Computed values

CaWO4 (I41/a) by vdW-DF-cx => longitudinal wave velocity vl 4.51 km/s, shear-wave speed 2.34 km/s, θD 329 K; vs experiment: longitudinal speed of sound 4.616 km/s (tetragonal, 293 K, Hill average of single-crystal elastic constants), transverse speed of sound 2.465 km/s (tetragonal, 295 K, Hill average of single-crystal elastic constants), Debye temperature 246.5 K (from elastic constants extrapolated to 0 K, counting 2 ions (Ca, WO4) per formula unit)